First-principles data

* MgSiN2 (P41212): a fit to the RPA's screening (on r²SCAN's bands) screening parameter μ 1.39 Å⁻¹
* Al2Ti2SiO9 (C2/c): a fit to the RPA's screening (on r²SCAN's bands) screening parameter μ 1.46 Å⁻¹
* antimonic sulfide (Sb2S5) (P2_1, #4): a fit to the RPA's screening (on r²SCAN's bands) screening parameter μ 1.19 Å⁻¹
* NaZnAsS4 (I-4, #82): a fit to the RPA's screening (on r²SCAN's bands) screening parameter μ 1.19 Å⁻¹